DFT results

| Compound | System | Functional | Remark | Result |
|---|---|---|---|---|
| hydroxylated tetragonal SrTiO3(001) (SrO termination, reconstructed) with Sr-Sr bridging OH and lattice OH, after adsorbing 3.3 HF per nm² | simulation cell with a 1.21 nm² cross-section parallel to the surface | r2SCAN+rVV10 | from a provisional projection | mean ICOHP of the intact Sr–O back bonds before modification, for surface Sr bonded to 2 F of the added atoms -0.78 eV; back-bond strength as mean ICOHP after modification, intact Sr–O bonds of surface Sr bonded to 2 added F -0.64 eV |
| initially bare rutile GeO2(110), after adsorbing 5.6 HF per nm² | 1.07 nm² cell | r2SCAN+rVV10 | from a provisional projection; sensitive to the slab's thickness | mean ICOHP of the intact Ge–O back bonds before modification, for surface Ge bonded to 1 F of the added atoms -6.25 eV; back-bond strength as mean ICOHP after modification, intact Ge–O bonds of surface Ge bonded to 1 added F -5.60 eV |
| initially clean anatase TiO2(001) after adsorption of 3.1 HF/nm² | simulation cell with a 1.28 nm² cross-section parallel to the surface | r2SCAN+rVV10 | a rebuilt layer, which a real surface needn't reach; from a provisional projection; the starting surface has a lower form | mean ICOHP of the intact Ti–O back bonds before modification, for surface Ti bonded to 1 F of the added atoms -4.93 eV; back-bond strength as mean ICOHP after modification, intact Ti–O bonds of surface Ti bonded to 1 added F -4.64 eV |